With PBEsol+SOC, we obtain for Ga2La in P6/mmm (uniaxially strained by +2% along [1-100]) a DOS within ~0.2 eV of E_F of 0.564 states/eV per atom and a mean Fermi velocity ⟨v_F⟩ of 4.525 10⁵ m/s.
With TPSS, we obtain for Ga2AgLaMg in I-4m2 a DOS within ~0.2 eV of E_F of 0.497 states/eV per atom.
Calculations on Bi-IV (uniaxially strained by -3% along [010]) with TM yield a DOS within ~0.2 eV of E_F of 0.559 states/eV per atom.
Calculations on MgZnPt6 in Fm-3m (-2.4% biaxial strain in the (111) plane) with BEEF-vdW yield a DOS within ~0.2 eV of E_F of 0.933 states/eV per atom, a strain energy per atom of 20.15 meV atom⁻¹ and a mean biaxial stress (tension positive) of -9.218 GPa.
Calculations on FeReGe in P63/mmc with r2SCAN+SOC yield a DOS within ~0.2 eV of E_F of 0.819 states/eV per atom, a largest local magnetic moment (spin contribution) of 2.380 Bohr magnetons and a maximum on-site orbital magnetic moment (absolute value) of 0.112 Bohr magnetons.
Calculations on MoVPtS6 in Cm (2 GPa) with rev-vdW-DF2 yield a DOS within ~0.2 eV of E_F of 0.327 states/eV per atom.
Calculations on CaWMnP2 in I-4m2 (-1% uniaxial strain along [100]) with MVS yield a DOS within ~0.2 eV of E_F of 0.482 states/eV per atom, a spin polarization near E_F of -15.60 % and a largest local magnetic moment (spin contribution) of 3.128 Bohr magnetons.
With r2SCAN, we obtain for Zn3Au2Ni3 in P-4m2 a DOS within ~0.2 eV of E_F of 0.371 states/eV per atom.